DFT results

- BeZnTe2 (Cm), Al incorporated on the Zn sublattice (site 2 of 2), substitution level 1/8: r²SCAN+rVV10 substitution energy 1.69 eV
- Ba5La3S8 (R-3m), Br incorporated on the S sublattice (next to 4 Ba and 2 La), substitution level 1/16: BLYP (remark: doubtful: it includes the strain energy of another functional's geometry) substitution energy 1.40 eV
- AgCd2AlTe4 (I-42m), P incorporated on the Te sublattice, substitution level 1/16: PET-OMat-S (machine-learned potential) substitution energy 0.84 eV
- Ba2SrSeO6 (Fm-3m), H incorporated on the O sublattice, substitution level 1/24: DFT (PBEsol) substitution energy 3.81 eV
- VCo3Si5 (I-4m2), Pd incorporated on the Co sublattice (next to 8 Si), substitution level 1/12: r²SCAN+rVV10 substitution energy 0.17 eV
- cinnabar-type CdTe (P3121), Au substituting for Cd, 1 in 12: PET-MAD-S 1.6 (machine-learned potential) substitution energy 1.24 eV
- rocksalt ScN, Nb incorporated on the Sc sublattice, substitution level 1/16: DFT (PBEsol) substitution energy 0.66 eV
- triclinic NbS3, Si incorporated on the S sublattice (site 4 of 6), substitution level 1/24: rVV10 substitution energy 2.63 eV